Simulation summary

Formula & Method & Remark & Distance to the nearest Mg atom at the step's foot [Å] & Absolute value of the Hirshfeld magnetic moment at the step's foot [Bohr magnetons] \\
\hline
isolated Ag(ads) at step B (triangular microfacet) of Mg(0001) & r²SCAN+rVV10 & the adatom is metastable, as it's lower once it enters or rearranges the surface & 2.62 & 0.00 \\